amorphous indium gallium zinc oxide with an atomic ratio of In:Ga:Zn = 3:2:1, O atom (bonded to 1 In, 1 Ga and 2 Zn; 2.88 Å from the defect) at interstitial H (charge +1; as a hydroxyl; nearest metals Zn at 2.4 Å, Ga at 2.5 Å, In at 2.6 Å, In at 2.9 Å and Ga at 3.0 Å); DFT-r2SCAN (remark: such values missed their lab check; a learned potential made the glass); ¹⁷O quadrupolar coupling constant C_Q: -2.67 MHz; η$_{Q}$: 0.25